trigonal GaHSiSr (P3m1) by r2SCAN => formation energy from the elements -0.51 eV/atom
Li5CuAs2 (P-6m2) by r2SCAN+rVV10 => formation energy from the elements -0.69 eV/atom
NaCu2TaSe4 (P-42m) by r2SCAN+rVV10 => formation energy from the elements -0.70 eV/atom
tetragonal Al$_2$Pd$_2$Sr (I4/mmm) by PBEsol => formation energy from the elements -0.69 eV/atom
indium monoantimonide-I by r2SCAN+rVV10 => formation energy from the elements -0.20 eV/atom; vs experiment: formation enthalpy -7.44 kcal/mol (298 K)
rhombohedral O$_2$PbSr (R$\bar{3}$m) by r2SCAN => formation energy from the elements -2.01 eV/atom
Pu2C3-type dilanthanum tricarbide by r2SCAN => formation energy from the elements -0.30 eV/atom
hexagonal AsNb$_3$Se$_3$ (P6$_3$/m) by r2SCAN => formation energy from the elements -0.96 eV/atom
Cs3Rb(TeO3)2 (P321) by r2SCAN+rVV10 => formation energy from the elements -1.67 eV/atom
orthorhombic ordered Na$_{0.5}$Li$_{0.5}$Br (Pmc2$_1$) by r2SCAN => formation energy from the elements -1.72 eV/atom
SrAu2Al2 (I4/mmm) by r2SCAN => formation energy from the elements -0.70 eV/atom
orthorhombic GeLaSiTc (Cmcm) by r2SCAN => formation energy from the elements -0.72 eV/atom
cubic F$_6$Li$_2$Th (Fm$\bar{3}$m) by HSE06 => formation energy from the elements -3.54 eV/atom
calcite-type scandium orthoborate by r2SCAN+rVV10 => formation energy from the elements -3.32 eV/atom
hexagonal calcium disilicide (CaSi$_2$) (P6$_3$/mmc) by r2SCAN+rVV10 => formation energy from the elements -0.37 eV/atom; vs experiment: CaSi2 (R-3m): formation enthalpy -151.04 kJ/mol, or -0.52181 eV/atom
triclinic B$_2$F$_7$Rb (P$\bar{1}$) by r2SCAN+rVV10 => formation energy from the elements -3.18 eV/atom